Simulation summary

We ran r²SCAN on V₉Cr₃Cu₃Ga₄SiC₄ (space group R3) (nonmagnetic calculation) and found that its E_f is -0.34 eV atom⁻¹.
When LiBaInP2 (space group Pmc21) is calculated with HSEsol, the E_f is -0.85 eV atom⁻¹.